r2SCAN with HSE06's shift gives non-crystalline Si0.75Zr0.16P0.09O2.045 (remark: a learned potential made the glass) a calculated Tauc gap of 6.335 eV and a refractive index at 633 nm of 1.547.
r2SCAN with HSE06's shift gives non-crystalline Hf0.54La0.28Mg0.18O1.68 (remark: a learned potential made the glass) a calculated Tauc gap of 5.463 eV and a refractive index at 633 nm of 2.024.
r2SCAN with HSE06's shift predicts that non-crystalline Al0.89Y0.11O1.5 (remark: a learned potential made the glass) has a calculated Tauc gap of 5.782 eV and a refractive index at 633 nm of 1.700.
r2SCAN with HSE06's shift predicts that non-crystalline Nb0.36Ti0.36Ta0.28O2.32 (remark: a learned potential made the glass) has a calculated Tauc gap of 4.177 eV and a refractive index at 633 nm of 2.219.
r2SCAN with HSE06's shift gives non-crystalline Nb0.54Ti0.46O2.27 (remark: a learned potential made the glass) a calculated Tauc gap of 4.142 eV and a refractive index at 633 nm of 2.290.
r2SCAN with HSE06's shift gives non-crystalline Si0.95Li0.05O1.925 (remark: a learned potential made the glass) a calculated Tauc gap of 7.723 eV and a refractive index at 633 nm of 1.474.
r2SCAN with HSE06's shift gives non-crystalline AlMgOxNy (Al:Mg = 75:25, O:N = 90:10) (remark: a learned potential made the glass) a calculated Tauc gap of 4.705 eV and a refractive index at 633 nm of 1.714.
r2SCAN with HSE06's shift predicts that non-crystalline Si0.7B0.3O1.85 (remark: a learned potential made the glass) has a calculated Tauc gap of 8.363 eV and a refractive index at 633 nm of 1.463.
r2SCAN with HSE06's shift gives amorphous Al61Hf20Zr10Sr9 oxide (remark: a learned potential made the glass) a calculated Tauc gap of 5.630 eV and a refractive index at 633 nm of 1.841.
r2SCAN with HSE06's shift predicts that amorphous Al61Hf39 oxide (remark: a learned potential made the glass) has a calculated Tauc gap of 5.795 eV and a refractive index at 633 nm of 1.871.
r2SCAN with HSE06's shift gives non-crystalline Ta0.64Nb0.27Si0.09O2.455 (remark: a learned potential made the glass) a calculated Tauc gap of 4.389 eV and a refractive index at 633 nm of 2.094.
r2SCAN with HSE06's shift gives amorphous B38Y34Si28 oxynitride with 42% N (remark: a learned potential made the glass) a calculated Tauc gap of 4.520 eV and a refractive index at 633 nm of 1.925.
r2SCAN with HSE06's shift gives amorphous La48Hf25Al17Mg10 oxynitride with 29% N (remark: a learned potential made the glass) a calculated Tauc gap of 3.602 eV and a refractive index at 633 nm of 2.187.
r2SCAN with HSE06's shift gives non-crystalline Hf0.63La0.37O1.815 (remark: a learned potential made the glass) a calculated Tauc gap of 5.492 eV and a refractive index at 633 nm of 2.070.
r2SCAN with HSE06's shift predicts that non-crystalline Ti0.54Nb0.4Hf0.06O2.2 (remark: a learned potential made the glass) has a calculated Tauc gap of 4.042 eV and a refractive index at 633 nm of 2.322.
r2SCAN with HSE06's shift gives non-crystalline La0.46Hf0.37Zr0.17O1.77 (remark: a learned potential made the glass) a calculated Tauc gap of 5.326 eV and a refractive index at 633 nm of 2.084.